According to r2SCAN+U+rVV10, a (211) slab of Cu<sub>2</sub>HgO<sub>4</sub> (No. 88) has a surface energy of 1.3 J/m².
At the DFT-r2SCAN level, Ta<sub>8</sub>MoN<sub>9</sub> (No. 160) shows a volume of 11 Å³ per atom.
At the r2SCANh level, Ca<sub>11</sub>ZrC<sub>24</sub> (No. 12) shows an energy of formation of -0.1 eV per atom.
According to r2SCAN+U, Mo2O3 (Ia-3) has a density of 6.41 g/cm³ and an energy above competing phases of 86 meV/atom.
At the DFT-r2SCAN level, BaMgSi (No. 129) shows a net moment of 0.0 μB per atom.
At the DFT-r2SCAN level, Ta4W5Re3C8N4 (Imm2) shows an energy of formation of -0.5 eV per atom.
At the r2SCAN+rVV10 level, a (001) slab of Pb<sub>2</sub>Bi<sub>2</sub>O<sub>4</sub>Se (No. 139) shows an ionization potential of 3.7 eV.
At the DFT-HSE06 level, Be2GaGe2N5 (P21) shows a theoretical band gap of 4.5 eV.